First-principles data

We ran r²SCAN on Ho2TaPt9 (P4/mmm) (remark: 4f moments left out) and found that its net spin moment is 0.0 μB/atom.